BaSr2In2As4 in C2/m / r2SCAN / r2SCAN Eg w/o SOC 0.26 eV
C10H6Br2O2S3 in P-1 / r2SCAN / r2SCAN Eg w/o SOC 2.82 eV
In5S5Cl in P21/m / r2SCAN / r2SCAN Eg w/o SOC 1.53 eV
Bi2BrF5 in Immm / r2SCAN / r2SCAN Eg w/o SOC 3.92 eV
LiBa4W2N7 in P2/c / r2SCAN / r2SCAN Eg w/o SOC 2.38 eV
cyclopentadienylzirconium tribromide in P-1 / r2SCAN / r2SCAN Eg w/o SOC 2.59 eV
zinc-blende ZnS in F-43m / r2SCAN / r2SCAN Eg w/o SOC 2.70 eV; vs expt.: band gap = 3.6 eV (β, 0 K)
Li2ZrTiRh2Sn2 in P-4m2 / r2SCAN / r2SCAN Eg w/o SOC 1.22 eV
GeF3 in P42/mcm / r2SCAN / r2SCAN Eg w/o SOC 4.47 eV
aluminium thiophosphate in P-42c / r2SCAN / r2SCAN Eg w/o SOC 2.96 eV
beta-hafnium molybdate / r2SCAN / r2SCAN Eg w/o SOC 3.32 eV
Cs2RbAg3Bi2 in R-3m / r2SCAN / r2SCAN Eg w/o SOC 1.38 eV